{"formula": "MgPt3O8", "sg": "R-3m", "case": "neutral Cu interstitial, 48-atom cell", "xc": "rVV10", "remark": "doubtful: the moment doesn't fit the electron count, so bands are partly filled on this k-mesh", "total magnetic moment per cell [μ_B]": 0.783, "largest local magnetic moment (spin contribution) [μ_B]": 0.065}